When the recoil ejection of AlO from the surface of initially clean Al(111) with 3.6 O atoms added per nm² (12.33 eV outward recoil normal to the surface applied to all of AlO including shared ligands, one trajectory, 6 Al-Al, 1 Al-O, 2 O-Al bonds to the surface, Al 0.61 Å below the highest atom, A = 0.83 nm², T = 0 K) is calculated with r2SCAN molecular dynamics, the magnetic moment within the AlO's atomic spheres (at 175.65 fs) is 0.40 μB.